Calculations on BrF2Na [P6_3/mmc, hexagonal] with DFT-r2SCAN yield a cell length a of 3.765 Å, a c of 11.78 Å, a calculated density of 3.235 g/cm³, an average distance from each atom to its closest neighbor of 2.088 Å, a shortest Br–neighbor distance in the first coordination shell of 1.992 Å and a d_max from Br to its first coordination shell of 1.992 Å. Calculations on AlGa3N3P [Pm, monoclinic] (+0.8% uniaxial strain along [100]) with DFT-r2SCAN yield a cell length a of 5.469 Å, a lattice constant b of 3.317 Å, a c of 5.794 Å, a calculated density of 4.885 g/cm³, an average distance from each atom to its closest neighbor of 1.997 Å and a shortest P–neighbor distance in the first coordination shell of 2.212 Å. With DFT-HSE06, we obtain for Ba2SeH2 [I4/mmm] a cell length a of 4.186 Å, a c of 13.84 Å, a calculated density of 4.871 g/cm³, an average distance from each atom to its closest neighbor of 2.806 Å and a mean interatomic distance between selenium and its 8 nearest neighbouring atoms of 3.496 Å. Calculations on NbPd8Pt2Ta [C2/m, monoclinic] (+3% uniaxial strain along [100]) with DFT-r2SCAN yield a cell length a of 8.106 Å, a lattice constant b of 7.868 Å, a c of 6.136 Å, a calculated density of 13.62 g/cm³, an average distance from each atom to its closest neighbor of 2.721 Å and a shortest Pt–neighbor distance in the first coordination shell of 2.709 Å.